Simulation summary

Calculations on the reaction H2 → H* + H* (dissociative adsorption) on (0001)-oriented SiO2 in the α-quartz phase with an uncovered, siloxane-bridged surface (A_cell = 1.44 nm²) with HSE06-D3(BJ)//r2SCAN+rVV10 with a ωB97M-V cluster correction (remark: not checked against measurements) yield an adsorption energy before reaction (negative if bound) of -0.05 eV.